PtCu4Al2 in R3m, +1.6% uniaxial strain along [0001] by EAM (force field) → cell volume per atom 13.5 Å^3/atom
monoclinic Sc₂GaAlO₆ in Cm, No. 8 by GGA-PBEsol → minimum first-shell distance around O 1.747 Å, longest O bond length in the first coordination shell 2.172 Å